Within HSE06, a Te-on-S substitution (3-fold site) in Cs2PbZn2S4 (space group C2/m) (1 in 12) (remark: doubtful: it includes the strain energy of another functional's geometry) is found to have a substitution energy E_sub of 0.56 eV.
Within PBEsol, Zr2Co12P7 (space group P-6) is found to have a N(E) within ~0.4 eV of E_F of 0.757 states/eV per atom and a largest atomic spin magnetic moment of 0.671 Bohr magnetons.
Within HSE06, the (0001) surface of MnPt3 (space group P63/mmc) (9.0 Å film) is found to have a N(E) within ~0.2 eV of E_F of 0.507 states/eV per atom, a spin polarization around the Fermi energy of -10.09 % and a largest atomic spin magnetic moment of 4.442 Bohr magnetons.
The (0001) surface of hexagonal LaBr3 (space group P63/m) (20.0 Å film) was studied in HSE06, where its average distance from each atom to its closest neighbor equals 3.033 Å, its film thickness (nucleus to nucleus) equals 18.51 Å and its minimum distance between any two atoms equals 2.931 Å.
Within DD-r2SCANH, a Be-on-Se substitution (site 1 of 2) in γ-InSe (1 in 14) is found to have a total spin moment m_s of the cell of 2 Bohr magnetons and a largest atomic spin magnetic moment of 0.414 Bohr magnetons.
Within MACE-MPA-0+D3(BJ) (machine-learned potential), a Si-on-Ge substitution in Bi2Ge3O9 (space group P6_3/m) (1 in 6) is found to have a substitution energy E_sub of -3.45 eV.
Within rev-vdW-DF2+SOC, Co4Ni(100) surface (space group C2/m) (3.5 Å film) (remark: doubtful: it includes the strain energy of another functional's geometry) is found to have an E_surf of 2.76 J/m2.
Within HSE06, a Sb-on-Pt substitution in L12 Fe3Pt (1 in 8) (remark: doubtful: the cells may be in different spin or electronic states, so their differences needn't come from the stated change) is found to have a N(E) within ~0.4 eV of E_F of 0.373 states/eV per atom, a spin polarization around the Fermi energy of -46.86 %, a total spin moment m_s of the cell of 76.82 Bohr magnetons and a largest atomic spin magnetic moment of 3.308 Bohr magnetons.
Within PBEsol, a Pt-on-Ir substitution (site 1 of 3) in La2Ir4RhGe3 (space group C222) (1 in 12) (remark: doubtful: it relaxed to a cell whose proportions differ from the given one's by over 8%) is found to have a substitution energy E_sub of -0.24 eV.
Within LDA, Sc3CoAg2 (space group Cmmm) is found to have a N(E) within ~0.4 eV of E_F of 0.800 states/eV per atom.
V11W2 (space group R-3m) was studied in HSE06, where its N(E) within ~0.4 eV of E_F equals 0.539 states/eV per atom.
Y8InSe4(101) surface (space group I4/m) (11.3 Å film) was studied in PBEsol, where its E_surf equals 1.13 J/m2.
Rh4Al (space group I4/m) was studied in r2SCAN, where its a equals 5.980 Å and its unit-cell edge length c equals 3.827 Å.
CaAu2Al(11-20) surface (space group R-3m) (6.7 Å film) was studied in r2SCAN (remark: doubtful), where its N(E) within ~0.2 eV of E_F equals 0.386 states/eV per atom.
Within MACE-MPA-0 (machine-learned potential), a neutral P monovacancy in Ge3P4 (space group P-43m) (28-atom cell, Ge-rich) is found to have a formation enthalpy of 0.66 eV.
A Cu-on-Mn substitution in VMnRuCo (space group F-43m) (1 in 8) was studied in PBEsol, where its substitution energy E_sub equals 0.12 eV.